Simulation summary

Within r2SCAN+rVV10, C14H15BrO3 (P21) is found to have an electron density of states mass of 24 m_e, an effective density of conduction states at 300 K of 3e+21 per cm³, a distance to the next conduction band of 0.00 eV, a hole mass of 12 m_e, a hole density of states mass of 9.2 m_e and an effective density of valence states at 300 K of 7e+20 per cm³.